Computed values

| formula | space group | system | theory | result |
|---|---|---|---|---|
| C54 TiSi2 | Fddd | -1.5% uniaxial strain along [001], other dimensions held | DFT-PBE | density of states within about 0.2 eV of the Fermi level 0.360 states/eV per atom; energy relative to the unstrained cell 4.347 meV/atom; uniaxial stress, positive in tension -6.553 GPa |
| trigonal ZrMoN₂ | P3̄m1, #164 | - | WC | density of states within about 0.2 eV of the Fermi level 0.313 states/eV per atom |
| trigonal PbGe₇ | P3m1, #156 | -2% axial strain in the [0001] direction | DFT-PBE | density of states within about 0.2 eV of the Fermi level 0.124 states/eV per atom; energy relative to the unstrained cell 3.657 meV/atom; uniaxial stress, positive in tension -2.046 GPa |
| rhombohedral NiRu | R3̄m, #166 | - | DFT-PBE | density of states within about 0.2 eV of the Fermi level 1.287 states/eV per atom; mean Fermi velocity 3.771 10⁵ m/s |